Simulation summary

When a Ga atom (bonded to 5 O; to 4 O without the defect; 2.40 Å from the defect) at interstitial H (charge +1; as a hydroxyl; nearest metals Ga at 2.4 Å, Ga at 2.7 Å, Zn at 2.7 Å, Ga at 2.8 Å and Ga at 3.2 Å) in amorphous form of InGaZnO₄ is calculated with r²SCAN (remark: such values missed their lab check; a learned potential made the glass; includes a lasting rearrangement of the glass), the quadrupole coupling C_Q of ⁷¹Ga is -9.0 MHz and the field-gradient asymmetry η is 0.64.